DFT results

PBEsol predicts that ordered Sn0.5Ge0.5O2 (space group #14) has a hole mass (harmonic mean over directions) of 1.438 m_e.
MN12-L predicts that NiAs-type MgTe (space group #194) (under uniaxial strain of +1% in the [11-20] direction) has a hole mass (harmonic mean over directions) of 0.406 m_e.
HSE06 predicts that C6H18Cr2N12 (space group R-3) (remark: doubtful) has a hole mass (harmonic mean over directions) of 6.237 m_e.
revTPSS gives ordered GeTe0.5S1.5 (space group #5) (+1% strain along the [010] axis, no transverse cell relaxation) (remark: doubtful) a hole mass (harmonic mean over directions) of 0.725 m_e.
PBEsol+D3(BJ) predicts that C6H4S4 (space group #14) has a hole mass (harmonic mean over directions) of 2.078 m_e.
rVV10 gives COS (space group R3m) (+2% biaxial strain in the (10-10) plane) (remark: doubtful) a hole mass (harmonic mean over directions) of 3.383 m_e.
r2SCAN gives Rb2Hg3Pb2S8 (space group P-1) a hole mass (harmonic mean over directions) of 1.190 m_e.
TM gives C2HgN2Se2 (space group #12) a hole mass (harmonic mean over directions) of 1.166 m_e.
PBEsol predicts that Rb2TeCl4Br2 (space group #139) (under uniaxial strain of -0.8% in the [110] direction) has a hole mass (harmonic mean over directions) of 1.255 m_e, an energy relative to the unstrained cell of 0.168 meV/atom and a uniaxial stress, positive in tension of -0.115 GPa.
HSEsol predicts that LiLa2FeO6 (space group R-3) (-2% biaxial strain in the (11-20) plane) (remark: not the ground state) has a hole mass (harmonic mean over directions) of 1.303 m_e and a largest spin moment on one atom of 2.665 μB.
r2SCAN predicts that Sr6N2BiP (space group #225) has a hole mass (harmonic mean over directions) of 0.267 m_e.
rVV10 gives C6H6BFO2 (space group P21/c) (remark: doubtful: two programs disagree under rVV10) a hole mass (harmonic mean over directions) of 6.081 m_e.
r2SCAN+D4 predicts that C5H10N2O7P2 (space group #2) (pressurized to 4 GPa) has a hole mass (harmonic mean over directions) of 3.033 m_e.
mBEEF gives YNbIr2Sb2 (space group #31) a hole mass (harmonic mean over directions) of 0.754 m_e.
optPBE-vdW predicts that SbCl5 (space group #14) has a hole mass (harmonic mean over directions) of 2.340 m_e.
r2SCAN+D3(BJ)-ATM predicts that C6H4Br2O2Se (space group #7) (pressurized to 1 GPa) (remark: doubtful) has a hole mass (harmonic mean over directions) of 4.391 m_e.